{"compound": "the aqueous conversion of [Fe(C9H6NO)(H2O)4]²⁺ (octahedral, sextet, ligand bound by 1 phenolic O and 1 ring N) to [Fe(C9H7NO)(OH)(H2O)4]²⁺ (octahedral, sextet, ligand bound by 1 phenolic O, protonated at ring N)", "system": "balanced by liquid water; ligand, in any protonation state: 8-hydroxyquinolinate", "method": "r²SCAN-D4/SMD//B3LYP-D4 with no outer waters", "remark": "not checked against measurements; a ligand is largely a radical, so the oxidation state is only formal", "change in standard Gibbs free energy at 25 °C [kJ/mol]": 9.7}
{"compound": "aqueous conversion of [Ag(C3H2O4)2]³⁻ (linear, singlet, ligand bound by 2 carboxyl O) to [Ag(C3H2O4)2]³⁻ (seesaw, singlet, ligand bound by 4 carboxyl O)", "system": "ligand, in any protonation state: malonate", "method": "LC-ωPBE-D3(BJ)/SMD//B3LYP-D4 with no outer waters", "remark": "not checked against measurements", "change in standard Gibbs free energy at 25 °C [kJ/mol]": 2.9}
{"compound": "the aqueous conversion of [Au(C2H4NO2)(OH)(H2O)]⁺ (square planar, singlet, ligand bound by 1 amine N and 1 carboxyl O) to [Au(C2H5NO2)(OH)2(H2O)]⁺ (square planar, singlet, ligand bound by 1 amine N, protonated at carboxyl O)", "system": "balanced by liquid water; ligand, in any protonation state: glycinate", "method": "LC-ωPBE-D3(BJ)/SMD//B3LYP-D4 with no outer waters", "remark": "not checked against measurements", "change in standard Gibbs free energy at 25 °C [kJ/mol]": 29.7}
{"compound": "aqueous conversion of [Ru(C2H7NO)2(H2O)2]²⁺ (octahedral, singlet, ligand bound by 2 alcohol OH and 2 amine N, protonated at coordinated alcohol O ×2) to [Ru(C2H7NO)2(H2O)4]²⁺ (octahedral, singlet, ligand bound by 2 amine N, protonated at alcohol O ×2)", "system": "balanced by liquid water; ligand, in any protonation state: ethanolamine", "method": "LC-ωPBE-D3(BJ)/SMD//B3LYP-D4 with no outer waters", "remark": "not checked against measurements", "change in standard Gibbs free energy at 25 °C [kJ/mol]": 44.4}
{"compound": "aqueous conversion of [Ce(C6H5O7)(OH)(H2O)4]⁻ (distorted dodecahedral, doublet, ligand bound by 1 alcohol OH and 2 carboxyl O, protonated at coordinated alcohol O) to [Ce(C6H5O7)(OH)(H2O)2]⁻ (octahedral, doublet, ligand bound by 1 alcohol OH and 2 carboxyl O, protonated at coordinated alcohol O)", "system": "balanced by liquid water; ligand, in any protonation state: citrate", "method": "ωB97M-V/SMD//B3LYP-D4 with no outer waters", "remark": "not checked against measurements", "change in standard Gibbs free energy at 25 °C [kJ/mol]": -0.4}
{"compound": "the aqueous conversion of [Pb(C6H6O7)(H2O)5] (distorted pentagonal pyramidal, singlet, ligand bound by 1 carboxyl O, protonated at alcohol O and carboxyl O) to [Pb(C6H6O7)] (trigonal pyramidal, singlet, ligand bound by 1 alcohol OH and 2 carboxyl O, protonated at carboxyl O and coordinated alcohol O)", "system": "balanced by liquid water; ligand, in any protonation state: citrate", "method": "r²SCAN-D4/SMD//B3LYP-D4 with no outer waters", "remark": "not checked against measurements", "change in standard Gibbs free energy at 25 °C [kJ/mol]": -8.1}
{"compound": "aqueous conversion of [Mn(C3H4N2)2(H2O)4]²⁺ (octahedral, sextet, ligand bound by 2 ring N, protonated at ring N ×2) to [Mn(C3H4N2)2(H2O)5]²⁺ (pentagonal bipyramidal, sextet, ligand bound by 2 ring N, protonated at ring N ×2)", "system": "balanced by liquid water; ligand, in any protonation state: imidazole", "method": "r²SCAN-D4/SMD//B3LYP-D4 with no outer waters", "remark": "not checked against measurements", "change in standard Gibbs free energy at 25 °C [kJ/mol]": 19.2}
{"compound": "aqueous conversion of [Sr(C2HO4)(H2O)6]⁺ (square antiprismatic, singlet, ligand bound by 2 carboxyl O, protonated at carboxyl O) to [Sr(C2HO4)(H2O)7]⁺ (dodecahedral, singlet, ligand bound by 1 carboxyl O, protonated at carboxyl O)", "system": "balanced by liquid water; ligand, in any protonation state: oxalate", "method": "ωB97M-V/SMD//B3LYP-D4 with 12 explicit outer waters and a learned potential's vibrations", "remark": "not checked against measurements; unsure by about 10 kJ/mol", "change in standard Gibbs free energy at 25 °C [kJ/mol]": 9.0}
{"compound": "aqueous conversion of [Ni(CH2N5)2(OH)(H2O)3]⁻ (octahedral, triplet, ligand bound by 2 ring N) to [Ni(CH2N5)2(OH)(H2O)]⁻ (square planar, singlet, ligand bound by 2 ring N)", "system": "balanced by liquid water; ligand, in any protonation state: 5-aminotetrazolate", "method": "LC-ωPBE-D3(BJ)/SMD//B3LYP-D4 with no outer waters", "remark": "not checked against measurements; a species may have a lower form", "change in standard Gibbs free energy at 25 °C [kJ/mol]": 3.5}
{"compound": "aqueous conversion of [Hg(C2O4)2(H2O)2]²⁻ (distorted square pyramidal, singlet, ligand bound by 3 carboxyl O) to [Hg(C2O4)2(H2O)]²⁻ (square pyramidal, singlet, ligand bound by 4 carboxyl O)", "system": "balanced by liquid water; ligand, in any protonation state: oxalate", "method": "r²SCAN-D4/SMD//B3LYP-D4 with no outer waters", "remark": "not checked against measurements", "change in standard Gibbs free energy at 25 °C [kJ/mol]": -8.9}
{"compound": "aqueous conversion of [Pb(C2H7NO)2(H2O)]²⁺ (roughly square pyramidal, singlet, ligand bound by 2 alcohol OH and 2 amine N, protonated at coordinated alcohol O ×2) to [Pb(C2H7NO)2(H2O)2]²⁺ (square pyramidal, singlet, ligand bound by 1 alcohol OH and 2 amine N, protonated at alcohol O and coordinated alcohol O)", "system": "balanced by liquid water; ligand, in any protonation state: ethanolamine", "method": "r²SCAN-D4/SMD//B3LYP-D4 with no outer waters", "remark": "not checked against measurements", "change in standard Gibbs free energy at 25 °C [kJ/mol]": 17.6}
{"compound": "aqueous conversion of [VF2(OH)2(H2O)2]⁻ (distorted octahedral, triplet) to [VF2(OH)2]⁻ (tetrahedral, triplet)", "system": "stoichiometry completed with H₂O(l)", "method": "LC-ωPBE-D3(BJ)/SMD//B3LYP-D4 with no outer waters", "remark": "not checked against measurements", "change in standard Gibbs free energy at 25 °C [kJ/mol]": -1.9}
{"compound": "aqueous conversion of [Zr(C6H12NO3)(OH)(H2O)] (distorted octahedral, singlet, ligand bound by 3 alcohol O and 1 amine N) to [Zr(C6H13NO3)(OH)2] (octahedral, singlet, ligand bound by 2 alcohol O, 1 alcohol OH and 1 amine N, protonated at coordinated alcohol O)", "system": "balanced by liquid water; ligand, in any protonation state: triethanolamine", "method": "LC-ωPBE-D3(BJ)/SMD//B3LYP-D4 with no outer waters", "remark": "not checked against measurements", "change in standard Gibbs free energy at 25 °C [kJ/mol]": -8.6}
{"compound": "the aqueous conversion of [WO(C6H6O7)(OH)(H2O)] (distorted octahedral, doublet, ligand bound by 1 alcohol OH and 2 carboxyl O, protonated at carboxyl O and coordinated alcohol O) to [WO(C6H7O7)(OH)2] (octahedral, doublet, ligand bound by 1 alcohol OH and 2 carboxyl O, protonated at carboxyl O ×2 and coordinated alcohol O)", "system": "balanced by liquid water; ligand, in any protonation state: citrate", "method": "LC-ωPBE-D3(BJ)/SMD//B3LYP-D4 with no outer waters", "remark": "not checked against measurements", "change in standard Gibbs free energy at 25 °C [kJ/mol]": 17.0}